DFT results

Formula  Space group  System  Functional  Remark  Result  experimental value
Ni3PdTl8  Pm-3m, No. 221  -  MACE-MPA-0 (machine-learned potential)  -  formation energy from the elements 0.14 eV atom⁻¹  -
Ta2Hf2MoP5  P-6m2, No. 187  -  GGA-PBEsol  -  cell volume per atom 16.0 Å^3/atom  -
Hf3B4  Immm, No. 71  -  DFT-LDA  doubtful: it includes the strain energy of another functional's geometry  formation energy from the elements -0.91 eV atom⁻¹  -
YHfTaO6  P42nm, No. 102  -  GGA-PBEsol  -  incompressibility 204 GPa  -
ZrSe2Br2  C2/m, No. 12  -  r2SCAN+D3(BJ)  -  formation energy from the elements -1.42 eV atom⁻¹  -
NiIn2  Fm-3m, No. 225  in the unit cell of AuIn2  r²SCAN  -  ⟨dNN⟩ 2.847 Å; mean distance between the nickel site and the 8 closest atoms 2.847 Å  -
Rb3SO4F  P-43m, No. 215  -  r²SCAN  -  cell volume per atom 19.8 Å^3/atom  -
aluminium diboride (AlB2)  P6/mmm, No. 191  -  CHGNet 0.3.0 (machine-learned potential)  -  cell volume per atom 8.5 Å^3/atom  -
TiIrCu4  F-43m, No. 216  -  r2SCAN-L  -  average DOS within approximately ±0.2 eV of the Fermi level 0.808 states/eV per atom  -
SnGeSi2O8  Cmmm  -  LMBJ  -  hole effective mass (harmonic mean over directions) 1.624 m0  -
ordered Cd0.5Hg0.25Zn0.25S  R3m, No. 160  -  PET-MAD-S 1.6 (machine-learned potential)  without LO-TO splitting  top zone-centre optical mode 326 cm^-1  -
tantalum diarsenide (TaAs2)  P4/nmm, No. 129  -  WC  -  formation energy from the elements -0.26 eV atom⁻¹  -
ZrPt4Sn  F-43m, No. 216  -  BEEF-vdW  -  cell volume per atom 18.2 Å^3/atom  -
ordered CuGa0.5Al0.5Se2  I-4, No. 82  +1.8% [110]/[001] shear strain  HSE  -  calculated Eg 1.77 eV  unstrained CuGa0.5Al0.5Se2 (alloy): band gap 2.21 eV (single crystal, 10 K, from A exciton series, wavelength-modulated reflectivity)
Zr2TaN3  Immm  -  HSE  -  cell volume per atom 11.4 Å^3/atom  -
AlPtNiZn  I-4m2, No. 119  -  GGA-PBEsol  -  incompressibility 189 GPa  -
MgPt2In  I4/mmm, No. 139  under biaxial strain of -3% in the (001) plane  HSE  -  average DOS within approximately ±0.2 eV of the Fermi level 0.174 states/eV per atom; average vF 14.05 10⁵ m/s; strain-induced change in total energy 20.68 meV atom⁻¹; ⟨σ∥⟩ (tension positive) -7.552 GPa  -
Mn3PtP  P-4m2, No. 115  -  GGA-PBEsol  -  magnetic moment per atom 0.00 Bohr magnetons per atom  -
TaMoCN  P-3m1, No. 164  -  DFT-LDA  -  formation energy from the elements -0.80 eV atom⁻¹  -
Na2In2OSe3  C2  -  MACE-MPA-0+D3(BJ) (machine-learned potential)  -  cell volume per atom 24.4 Å^3/atom  -
SrPtSeO6  P312  on the lattice of SrPtWO6  r²SCAN  without LO-TO splitting  top zone-centre optical mode 678 cm^-1  -
LiOsCl6  P-1, No. 2  -  DFT-LDA  -  highest spin moment of any atom 1.549 Bohr magnetons  -
AlZn3  Pm-3m  on the lattice of AlPd3  r²SCAN  -  ⟨dNN⟩ 2.738 Å; mean distance between the zinc site and the 12 closest atoms 2.738 Å  -
SnCd3STe3  Pm  on the lattice of SnGe3STe3  MACE-MPA-0 (machine-learned potential)  -  minimum optical phonon frequency ω_min at the Γ point (imaginary modes negative) 24.85 cm^-1  -
InGa3Al2P6  Pmm2, No. 25  -  GGA-PBEsol  -  hole effective mass (harmonic mean over directions) 0.376 m0; G_Hill 46.08 GPa; Hill-averaged Young's modulus 116.4 GPa; isotropic Poisson ratio (VRH) 0.263; empirical Vickers hardness estimate 6.959 GPa  -
ordered Ga0.75Al0.25P0.5As0.5  R3m, No. 160  under biaxial strain of +3% in the (11-20) plane  PET-MAD-S 1.6 (machine-learned potential)  -  strain-induced change in total energy 18.34 meV atom⁻¹; ⟨σ∥⟩ (tension positive) 4.367 GPa  -
Ba4N2HBr  R-3m  +0.75% biaxial strain in the (0001) plane  r²SCAN  -  lattice parameter along the a axis 4.107 Å; c 44.21 Å; density 5.078 g/cm³; ⟨dNN⟩ 2.904 Å; shortest Br–neighbor distance in the first coordination shell 3.451 Å; maximum first-shell Br–neighbour separation r_max 3.451 Å  -
YScCTe  P-6m2, No. 187  -  PET-OMAD-S (machine-learned potential)  -  incompressibility 96 GPa  -
NiSi2  Fm-3m  -2.25% biaxial strain in the (110) plane, other dimensions held  HISS  without LO-TO splitting  top zone-centre optical mode 390 cm^-1  -
Sc6In2GaS3  C2/m, No. 12  -  HSE  -  cell volume per atom 20.2 Å^3/atom  -
YClIBr  C2, No. 5  -  PET-OMat-S+D3(BJ) (machine-learned potential)  -  formation energy from the elements -2.17 eV atom⁻¹  -
HfZr2TiO8  P-42m  +1% biaxial strain in the (100) plane, other dimensions held  optB88-vdW  -  calculated direct gap Eg,dir 3.362 eV  -